Computed values

SevenNet-0 (machine-learned potential) gives SrMgSi (space group P42/mmc) a shear modulus (VRH average) of 12.26 GPa, a VRH-averaged elastic modulus E of 33.54 GPa, an elastic tensor component C11 of 73.11 GPa, an elastic tensor component C12 of 32.04 GPa, an elastic tensor component C13 of 24.74 GPa and an elastic tensor component C33 of 70.96 GPa.
GGA-PBEsol gives HgZnSeTe (space group R3m, no. 160) a shear modulus (VRH average) of 16.77 GPa, a VRH-averaged elastic modulus E of 45.09 GPa, an elastic tensor component C11 of 70.27 GPa, an elastic tensor component C12 of 34.40 GPa, an elastic tensor component C13 of 34.66 GPa and an elastic tensor component C33 of 88.86 GPa.
PET-OMat-S (machine-learned potential) predicts that Cr5S4 (space group I4/m) (remark: not the ground state) has a shear modulus (VRH average) of 80.67 GPa, a VRH-averaged elastic modulus E of 170.4 GPa, an elastic tensor component C11 of 153.5 GPa, an elastic tensor component C12 of 30.87 GPa, an elastic tensor component C13 of 15.40 GPa and an elastic tensor component C33 of 146.5 GPa.
GGA-PBEsol gives YSc2InN4 (space group I4/mmm, no. 139) a shear modulus (VRH average) of 122.2 GPa, a VRH-averaged elastic modulus E of 301.8 GPa, an elastic tensor component C11 of 342.1 GPa, an elastic tensor component C12 of 100.2 GPa and an elastic tensor component C13 of 120.2 GPa.